non-crystalline InGaZnO4, In atom (bonded to 6 O; 3.25 Å from the defect) at interstitial H (charge -1; as H on metal; nearest metals Zn at 1.6 Å, Zn at 1.8 Å, Ga at 2.6 Å, Zn at 2.7 Å and In at 3.2 Å) by HSE06 on r2SCAN geometries (remark: such values missed their lab check, which had only other elements; a learned potential made the glass; usually not the lowest form at this charge) => ¹¹⁵In NQCC (C_Q) -208 MHz